Computed values

manganese ruthenium arsenide MnRu₂As (#225) by GGA-PBEsol => lattice constant a 5.958 Å
ordered SrNi₂Ge₀.₅Si₀.₅ (#164), neutral antisite silicon on the nickel sublattice (next to 3 Ge and 3 Ni), 32-atom simulation cell by MS-PBEl => density of states within about 0.4 eV of the Fermi level 0.544 states/eV per atom